Calculated properties

compound & symmetry & system & theory & remark & result \\
\hline
Mn$_2$NiCo & Pmm2, orthorhombic & - & WC & - & density of states within about 0.2 eV of the Fermi level 1.450 states/eV per atom; mean Fermi velocity 2.080 10⁵ m/s; largest spin moment on one atom 0.001 μB \\
Ag$_3$Cd & Pnnm, orthorhombic & - & r²SCAN & - & density of states within about 0.2 eV of the Fermi level 0.259 states/eV per atom \\
FeTe & - & sheet, on the lattice of FeSe & r²SCAN & doubtful & density of states within about 0.2 eV of the Fermi level 0.644 states/eV per atom; spin polarisation near the Fermi level 12.27 % \\
HfMn & P-6m2 & - & PBE & not the ground state & density of states within about 0.2 eV of the Fermi level 0.962 states/eV per atom; mean Fermi velocity 2.748 10⁵ m/s; spin polarisation near the Fermi level -12.35 %; shear modulus (Hill average) 29.53 GPa; Young's modulus (Hill average) 80.22 GPa; elastic constant C11 132.2 GPa \\